DFT results

At the rev-vdW-DF2 level, a single In adatom on hydroxylated monoclinic HfO2(-111), with 2.3 terminal OH and 2.3 bridging OH per nm² (unreacted with the surface) (remark: the same calculation in r2SCAN+rVV10 missed its lab check) shows an adatom binding energy Eb, free-atom reference (positive = bound) of 1.37 eV.
At the rev-vdW-DF2 level, a single Zn adatom on monolayer MoS₂ (unreacted with the surface) (remark: the same calculation in r2SCAN+rVV10 missed its lab check) shows an adatom binding energy Eb, free-atom reference (positive = bound) of 0.16 eV.